Simulation summary

- alpha-NaVO₃, (001) surface plane, film 8.3 angstroms in thickness: GGA-PBEsol electron affinity (EA) 4.0 eV